Calculated properties

Pt2Sc2O7 in Fd-3m, neutral Pt vacancy, Pt-rich / r2SCAN / unrelaxed formation energy: 8.00 eV
Sc3MnAl3Si2 in P-62m, neutral Al vacancy, Al-rich / r2SCAN / unrelaxed formation energy: 2.41 eV
rock-salt holmium monotelluride, neutral point defect Va<sub>Ho</sub>, Ho-rich / r2SCAN+rVV10 / unrelaxed formation energy: 0.12 eV
3C-carborundum, neutral point defect Va<sub>Si</sub>, Si-rich / r2SCAN / unrelaxed formation energy: 8.35 eV / change of net moment: 0.0 μB
stannite Cu2MnSnSe4 in I-42m, neutral Sn vacancy, Sn-rich / r2SCAN / unrelaxed formation energy: 3.24 eV
hexagonal CoNb<sub>3</sub>S<sub>6</sub> in P6<sub>3</sub>22, hexagonal, neutral point defect Va<sub>Nb</sub>, site 4f at 1/3 2/3 0.5, Nb-rich / r2SCAN / unrelaxed formation energy: 5.97 eV
orthorhombic Ru<sub>2</sub>Si in Pnma, orthorhombic, neutral point defect Va<sub>Si</sub>, Si-rich / r2SCAN / unrelaxed formation energy: 4.15 eV
rhombohedral Sr<sub>3</sub>CaIrO<sub>6</sub> in R-3c, rhombohedral, neutral point defect Va<sub>Sr</sub>, Sr-rich / r2SCAN / unrelaxed formation energy: 7.16 eV
cubic BaSnO3 in Pm-3m, neutral Sn vacancy, Sn-rich / r2SCAN / unrelaxed formation energy: 12.47 eV / change of net moment: 2 μB
Lu2MnS4 in Fd-3m, neutral Lu vacancy, Lu-rich / r2SCAN / unrelaxed formation energy: 9.84 eV
LiNbO3-type zinc tin trioxide in R3c, rhombohedral, neutral point defect Va<sub>Sn</sub>, Sn-rich / r2SCAN / unrelaxed formation energy: 12.80 eV / change of net moment: 2 μB
Zr4MnBi2 in I4/mcm, neutral Mn vacancy, Mn-rich / r2SCAN / unrelaxed formation energy: 2.97 eV
orthorhombic Hf<sub>3</sub>Ni<sub>4</sub>Ge<sub>4</sub> in Immm, orthorhombic, neutral point defect Va<sub>Ge</sub>, site 4h at 0 0.2 0.5, Ge-rich / r2SCAN / unrelaxed formation energy: 3.41 eV
monoclinic La<sub>2</sub>MnZrS<sub>6</sub> in P2<sub>1</sub>/c, monoclinic, neutral point defect Va<sub>Zr</sub>, Zr-rich / r2SCAN / unrelaxed formation energy: 8.72 eV
aluminogermanate sodalite Li<sub>4</sub>Al<sub>3</sub>Ge<sub>3</sub>O<sub>12</sub>I, neutral point defect Va<sub>Ge</sub>, Ge-rich / r2SCAN / unrelaxed formation energy: 12.76 eV
monoclinic FeTaTe<sub>3</sub> in P2<sub>1</sub>/m, monoclinic, neutral point defect Va<sub>Ta</sub>, Ta-rich / r2SCAN+rVV10 / unrelaxed formation energy: 3.12 eV